Simulation summary

| Compound | Case | Functional | Remark | Result |
|---|---|---|---|---|
| α-cristobalite SiO2(101) with 4.9 single silanols per nm² | reaction O-SiMe3* + AlMe2(OiPr) → O-AlMe(OiPr)* + SiMe4 (inhibitor's displacement; following O-H* + SiMe3(NMe2) → O-SiMe3* + HNMe2; the grafted Si is bonded to one O of the surface), 1.63 nm² cell | HSE06-D3(BJ)//r2SCAN+rVV10 | not checked against measurements; a higher saddle may lie on the way | surface reaction barrier from the adsorbed reactant, E_act 2.04 eV; relative energy of the transition state (zero = separated reactants) 0.44 eV; reverse activation energy from the adsorbed products 2.22 eV |
| dimerized Si(100)-(2×1), θ(H) = 1 ML, one H on every dimer atom | reaction Si-H* + AlCl3 → Si-AlCl2* + HCl (ligand exchange on a hydrogen-ended surface), in-plane supercell area 1.18 nm² | ωB97M-V//r2SCAN+rVV10 with a CCSD(T) cluster correction | not checked against measurements | surface reaction barrier from the adsorbed reactant, E_act 1.72 eV; relative energy of the transition state (zero = separated reactants) 0.97 eV; reverse activation energy from the adsorbed products 0.50 eV; E_a,overall incl. desorption (largest energy increase from any state to a later one) 1.72 eV |